First-principles data

## CRuZr (space group No. 189)
PBE results
elastic modulus C33: 380.7 GPa
elastic modulus C44: 135.1 GPa